DFT results

Formula & Symmetry & Functional & Volume [Å³/atom] \\
\hline
Cu2GeSSe2 & Cmc21 & hybrid DFT (HSE06) & 20.7 \\
RuIrO$_{4}$ & Cmmm & DFT-PBEsol & 10.4 \\